## As2Ge2HfZr [P4mm], neutral As vacancy defect (Vac(As)) (5-fold site), 24-atom supercell, referenced to the pure elements
r2SCAN results
formation enthalpy: 2.4 eV

## ordered Zr0.5Ti0.5Sb [P2_1], (100) surface, 11.0 Å thick film
r2SCAN results
average nearest-neighbour interatomic distance: 2.834 angstrom
film thickness (nucleus to nucleus): 10.02 angstrom
smallest interatomic separation: 2.785 angstrom

## TaCo3 [P63/mmc], (0001) surface, 8.2 Å film
HSEsol results
electron work function: 4.8 eV

## Al2GaInSb4 [Amm2], neutral Ga-on-Al antisite (Ga(Al)) (site 2 of 2), 32-atom supercell, referenced to the pure elements
PET-OMat-S (machine-learned potential) results
formation enthalpy: 0.0 eV

## IrSiY [Pnma]
PET-OMat-S (machine-learned potential) results
formation energy per atom: -1.1 eV atom⁻¹

## AgAl5 [P-3m1], (10-10) surface, 5.0 Å film
PBEsol results
specific surface energy: 1.0 J/m2

## antiperovskite BiNSr3, substitutional Si impurity at the N site (Si(N)), 1-in-7 replacement
SevenNet-0 (machine-learned potential) results
substitution energy: 2.3 eV

## BC3V6 [C2/m]
r2SCAN results
calculated energy band gap: 0.0 eV

## GeSbTe3 [R3m], 2D form, layer count 1
HSE06 results
remark: doubtful
electronic density of states near the Fermi level (within about 0.2 eV): 0.358 states/eV per atom

## MgRh2NiC [P4/mmm], neutral Rh vacancy, 30-atom cell
HSE06 results
remark: doubtful: the average over energy may be far from the value at the Fermi level itself, and can even change the other way
electronic density of states near the Fermi level (within about 0.4 eV): 0.216 states/eV per atom

## NiAs-type NbS [P63/mmc], N substituting for S, 1 in 18
PBEsol results
substitution energy: 1.0 eV

## Cr4MoPt [F-43m], substitutional Mn impurity at the Cr site (Mn(Cr)), 1-in-16 replacement
LDA results
remark: doubtful: it includes the strain energy of another functional's geometry
substitution energy: -0.3 eV

## Cd3Hg2SeTe4 [Imm2], (100) surface, 9.1 Å film
r2SCAN results
specific surface energy: 0.2 J/m2

## ScMnGe [I4/mmm], (001) surface, 20.1 Å film
PBEsol results
average nearest-neighbour interatomic distance: 2.567 angstrom
film thickness (nucleus to nucleus): 17.50 angstrom
smallest interatomic separation: 2.486 angstrom

## Ba3ZrTi2O9 [Amm2], H substituting for O (next to 1 Ti), 1 in 18
r2SCAN+D3(BJ)-ATM results
substitution energy: 4.8 eV

## wolframite-type gallium niobate
r2SCAN results
remark: doubtful
directionally averaged hole effective mass (harmonic mean): 2.134 m_e